Calculated properties

compound	system	functional	remark	result
TiN(100) (clean surface)	reaction [C5H8N]* + Ru(EtCp)2 → EtCp* + [C5H8N]Ru(EtCp)* (Ru(EtCp)2 = bis(ethylcyclopentadienyl)ruthenium) at a full inhibitor layer of pentanenitrile (bound by BuCN → C5H8N* + ½ H2; 2.8 per nm²), less one molecule per cell,, 10 Pa gas pressure, 1.78 nm² cell	transition-state theory on optB88-vdW//r2SCAN+rVV10	not checked against measurements; from a constrained structure, not a true saddle; its electronic state is in doubt; the constraint may raise the top; with estimated vibrations	log10 of the forward rate constant from the adsorbed state (s⁻¹) at 250 °C -14.5
aminated m-HfO2(001) slab carrying bridge-bonded NH2 (3.8 nm⁻²) and bridge-bonded OH (3.8 nm⁻²)	HfCl4 adsorbed on a full inhibitor layer of butanethiol (bound by BuSH + NH2* → C4H9S* + NH3; 3.8 per nm²), supercell area of 1.06 nm²	transition-state theory on HSE06-D3(BJ)//r2SCAN+rVV10	not checked against measurements; the slab has a lower form; with estimated vibrations	decadic logarithm of the molecular desorption rate constant in s⁻¹ at 150 °C 12.5
bare W(110) surface	H2 adsorbed on a full inhibitor layer of 1-hexyne (bound by BuCCH → C6H9* + ½ H2; 5.4 per nm²), 10 Pa gas pressure, 1.48 nm² cell	transition-state theory on optB88-vdW//r2SCAN+rVV10	r2SCAN+rVV10 missed its lab check on layers' densities and losses	log₁₀ of the equilibrium fractional surface coverage of the undissociated molecule at 250 °C, reactions excluded -9.1
bare Cu(111)	HfCl4 adsorbed on a full inhibitor layer of thiophene (bound by thiophene → C4H3S* + ½ H2; 4.7 per nm²), 1.48 nm² cell	rev-vdW-DF2//r2SCAN+rVV10	not checked against measurements	adsorption energy of the intact molecule, negative when bound -0.34 eV
amorphous SiO2 with 4.1 OH per nm²	tetrakis(dimethylamido)hafnium adsorbed on a full inhibitor layer of (dimethylamino)dimethyl(octyl)silane (bound by SiMe2(nOct)(NMe2) + H* → SiC10H23* + C2H7N; 2.8 per nm²), less one molecule per cell,, 1.45 nm² cell	ωB97M-V//r2SCAN+rVV10	not checked against measurements; a better pose may have been missed; one patch of a glass that a learned potential made; the reference layer relaxed to a lower form; the slab has a lower form	adsorption energy of the intact molecule, negative when bound -0.99 eV
hydroxylated monoclinic ZrO2(-111), with 4.5 bridging OH per nm², carrying the product of O-H* + Mo(MeCp)(CO)2(NO) → O-Mo(CO)2(NO)* + MeCpH	reaction Mo(CO)2(NO)* + H2 → Mo(CO)(NO)(H2)* + CO (with further changes of bonds, with the co-reactant's H-H bond parted), 1.33 nm² cell	r2SCAN+rVV10	not checked against measurements; other bonds change too; the reference surface relaxed to a lower form	ΔE_rxn (separated reactants → separated products) 1.12 eV; ΔE_des (gaseous product) 0.28 eV
NH2/NH-terminated amorphous Si3N4 (4.3 NH2/nm², 4.3 NH/nm²)	HfCl4 adsorbed on a full inhibitor layer of octylphosphonic acid (bound by OctPO3H2 + NH2* → PC8H18O3* + NH3; 4.3 per nm²), less one molecule per cell,, supercell area of 1.16 nm²	transition-state theory on optB88-vdW//r2SCAN+rVV10	not checked against measurements; one patch of a glass that a learned potential made; the reference layer relaxed to a lower form; the slab has a lower form; with estimated vibrations	decadic logarithm of the molecular desorption rate constant in s⁻¹ at 150 °C 11.9; decadic logarithm of the molecular desorption rate constant in s⁻¹ at 250 °C 12.8
bare Ru(0001)	reaction RuO4 → RuO3* + O* at a full inhibitor layer of benzenethiol (bound by PhSH → C6H5S* + ½ H2; 1.9 per nm²), less one molecule per cell,, 1.57 nm² cell	r2SCAN+rVV10	not checked against measurements; from a constrained structure, not a true saddle	ETS − E(separated reactants) -5.31 eV; transition-state destabilization by the inhibitor (positive if raised), inhibited minus uninhibited surface at their respective best sites -0.05 eV
Mo(110), with half a layer of O in threefold hollows (2×1)	reaction [C4H9S]* + MoCl5 → Cl* + [C4H9S]MoCl4 at a full inhibitor layer of butanethiol (bound by BuSH → C4H9S* + ½ H2; 5.0 per nm²), 1.82 nm² cell	rev-vdW-DF2//r2SCAN+rVV10	not checked against measurements; an unconfirmed saddle	ETS − E(separated reactants) 0.33 eV
a-Al2O3 (7.2 OH/nm²)	reaction Mo(CO)6 → Mo(CO)5* + CO at a full inhibitor layer of octylphosphonic acid (bound by OctPO3H2 → OctPO3H2*; 4.5 per nm²), less one molecule per cell,, 10 Pa gas pressure, 1.11 nm² cell	transition-state theory on ωB97M-V//r2SCAN+rVV10	not checked against measurements; a higher saddle may lie on the way; an unconfirmed saddle; one patch of a glass that a learned potential made; the reference layer relaxed to a lower form; the separated products may be too high; the slab has a lower form; with estimated vibrations	log10 of the net rate per site in s⁻¹ at 150 °C, for this reaction in the absence of competing ones -19.1; log10 of the net rate per site in s⁻¹ at 250 °C, for this reaction in the absence of competing ones -15.6; log10 of the net rate per site in s⁻¹ at 350 °C, for this reaction in the absence of competing ones -13.1
silicon (100) surface, 2×1 dimer reconstruction, with one hydrogen atom on each dimer atom	MoO2Cl2 adsorbed, supercell area of 1.18 nm²	transition-state theory on HSE06-D3(BJ)//r2SCAN+rVV10	not checked against measurements; a lower, reacted state exists	decadic logarithm of the molecular desorption rate constant in s⁻¹ at 150 °C 10.2; decadic logarithm of the molecular desorption rate constant in s⁻¹ at 250 °C 11.4; decadic logarithm of the molecular desorption rate constant in s⁻¹ at 350 °C 12.2; decadic logarithm of the molecular desorption rate constant in s⁻¹ at 450 °C 12.8